First-principles data

defect-free O site near the all-amorphous interface of SiO$_2$ on InGaZnO$_4$, 4.3 Å into the amorphous InGaZnO4 from interface 2, total charge +1, reaction: O-H → H on another O, sought towards the channel's middle | HSE06 + transition-state theory with a kT/h prefactor (remark: one path at one site in one model; not checked against measurements) | log10(k$_f$/s⁻¹) with zero-point energy correction at 125 °C 9.9 | log10(k$_f$/s⁻¹) with zero-point energy correction at 400 °C 11.3
near-interface N dangling bond with two N-Si back bonds in a nitrided-SiO$_2$/Si(110) stack, 0.3 Å into the amorphous SiO2 from interface 2, total charge 0, reaction: N-H → bare N + H in a nearby bond | RPBE + transition-state theory with a kT/h prefactor (remark: one path at one site in one model; not checked against measurements) | log10(k$_f$/s⁻¹) with zero-point energy correction at 125 °C -21.6 | log10(k$_f$/s⁻¹) with zero-point energy correction at 400 °C -7.3 | log10 of the backward rate constant in s⁻¹, including ZPE correction, at 125 °C 2.8 | log10 of the backward rate constant in s⁻¹, including ZPE correction, at 400 °C 7.1
carbon dangling bond (C on a top-layer Si site, with three C neighbors) near the interface between SiO$_2$ and the polar faces of 4H-SiC (model 4), 0.9 Å into the 4H-SiC from interface 1, the Si face, (0001), of 4H-SiC against SiO2, total charge 0, reaction: C• + HF → C-F + H | LC-ωPBE + transition-state theory with a kT/h prefactor (remark: one path at one site in one model; not checked against measurements) | log10(k$_f$/s⁻¹) with zero-point energy correction at 125 °C -19.8 | log10(k$_f$/s⁻¹) with zero-point energy correction at 400 °C -6.2 | log10 of the backward rate constant in s⁻¹, including ZPE correction, at 125 °C -2.9 | log10 of the backward rate constant in s⁻¹, including ZPE correction, at 400 °C 3.8
vacant O site near the interface of the HfO$_2$/SiO$_2$ stack on the (001) face of Si, 0.3 Å into the Si from interface 1, the upper (001) face of Si against SiO2, total charge 0, reaction: among the atoms of Si-Si + HCl, a step that breaks Si-Si, Hf-Cl and O-H and forms Si-H, Si-Cl and Si-H | HSE06 + transition-state theory with a kT/h prefactor (remark: one path at one site in one model; a more direct path may be much lower; an end point may not be fully relaxed; more than one step, with one saddle converged; not checked against measurements) | log10(k$_f$/s⁻¹) with zero-point energy correction at 125 °C -10.2 | log10(k$_f$/s⁻¹) with zero-point energy correction at 400 °C -0.5
near-interfacial O vacancy in the Al$_2$O$_3$/In$_{0.5}$Ga$_{0.5}$As(001) heterostructure (As-terminated substrate), 5.2 Å into the amorphous Al2O3 from interface 1, the upper As-terminated (001) face of In0.5Ga0.5As against Al2O3, total charge +1, reaction: H in the O vacancy → the vacancy + H on a nearby anion | HSE06 + transition-state theory with a kT/h prefactor (remark: one path at one site in one model; not checked against measurements) | log10(k$_f$/s⁻¹) with zero-point energy correction at 125 °C -26.2 | log10(k$_f$/s⁻¹) with zero-point energy correction at 400 °C -10.0
silicon dangling bond backed by one germanium, one oxygen and one silicon atom near the interface of HfO$_2$/SiO$_2$ on Si$_{0.75}$Ge$_{0.25}$(001) strained to the silicon lattice, 0.6 Å into the Si0.75Ge0.25 from interface 1, the upper (001) face of Si0.75Ge0.25 against SiO2, total charge 0, reaction: Si-H + NH3 → Si-NH2 + H2 | r²SCAN + transition-state theory with a kT/h prefactor (remark: one path at one site in one model; an end point may not be fully relaxed; not checked against measurements) | log10(k$_f$/s⁻¹) with zero-point energy correction at 125 °C -32.6 | log10(k$_f$/s⁻¹) with zero-point energy correction at 400 °C -13.8
an O vacancy near the interface of SiO2 on Si0.75Ge0.25(001) strained to Si, 0.9 Å into the Si0.75Ge0.25 from interface 1, total charge 0, reaction: Si-Si + H2O → Si-OH + H-Si | r²SCAN + transition-state theory with a kT/h prefactor (remark: one path at one site in one model; not checked against measurements) | log10(k$_f$/s⁻¹) with zero-point energy correction at 125 °C 2.3 | log10(k$_f$/s⁻¹) with zero-point energy correction at 400 °C 6.9 | log10 of the backward rate constant in s⁻¹, including ZPE correction, at 125 °C -7.4 | log10 of the backward rate constant in s⁻¹, including ZPE correction, at 400 °C 1.2
an N dangling bond (backed by three Ga) near the interface of Si3N4 on the polar faces of GaN, 1.0 Å into the GaN from interface 2, the N face, (000-1), of GaN against Si3N4, total charge 0, reaction: among the atoms of N• + H2, a step that breaks N-Si and forms N-H and Si-N | LC-ωPBE + transition-state theory with a kT/h prefactor (remark: one path at one site in one model; a more direct path may be much lower; the dangling bond's spin starts on another atom; not checked against measurements) | log10(k$_f$/s⁻¹) with zero-point energy correction at 125 °C -0.7 | log10(k$_f$/s⁻¹) with zero-point energy correction at 400 °C 5.1
regular Si–Si bond near the Si(001)/Si$_4$O$_5$N$_2$ interface, 0.1 Å into the amorphous Si4O5N2 from interface 2, total charge 0, reaction: Si-Si + HF → Si-F + H-Si | r²SCAN + transition-state theory with a kT/h prefactor (remark: one path at one site in one model; the reactants have a lower arrangement; not checked against measurements) | log10(k$_f$/s⁻¹) with zero-point energy correction at 125 °C -3.1 | log10(k$_f$/s⁻¹) with zero-point energy correction at 400 °C 3.7
defect-free O site near the all-amorphous interface of HfO$_2$ on InGaZn$_4$O$_7$, 1.8 Å into the amorphous HfO2 from interface 2, total charge +1, reaction: O-H → H on another O, sought towards the channel's middle | HISS + transition-state theory with a kT/h prefactor (remark: one path at one site in one model; not checked against measurements) | log10(k$_f$/s⁻¹) with zero-point energy correction at 125 °C 3.6 | log10(k$_f$/s⁻¹) with zero-point energy correction at 400 °C 7.6
a regular O atom near the interface of amorphous Al2O3 on bixbyite In2O3(001), 5.2 Å into the amorphous Al2O3 from interface 1, total charge +1, reaction: among the atoms of O-H, a step that breaks Al-O, Al-O and O-H and forms In-O, Al-O, Al-O, Al-O and O-H | HISS + transition-state theory with a kT/h prefactor (remark: one path at one site in one model; a more direct path may be much lower; not checked against measurements) | log10(k$_f$/s⁻¹) with zero-point energy correction at 125 °C 4.1 | log10(k$_f$/s⁻¹) with zero-point energy correction at 400 °C 8.0 | log10 of the backward rate constant in s⁻¹, including ZPE correction, at 125 °C -5.2 | log10 of the backward rate constant in s⁻¹, including ZPE correction, at 400 °C 2.4
regular Hf–O bond near the interface between amorphous InGaZnO$_4$ and amorphous HfO$_2$ on top of it, 1.5 Å into the amorphous HfO2 from interface 2, total charge 0, reaction: Hf-O + H2 → Hf-H + H-O | RPBE + transition-state theory with a kT/h prefactor (remark: one path at one site in one model; more than one step, with one saddle converged; not checked against measurements) | log10(k$_f$/s⁻¹) with zero-point energy correction at 125 °C 1.6 | log10(k$_f$/s⁻¹) with zero-point energy correction at 400 °C 6.4 | log10 of the backward rate constant in s⁻¹, including ZPE correction, at 125 °C 7.4 | log10 of the backward rate constant in s⁻¹, including ZPE correction, at 400 °C 9.9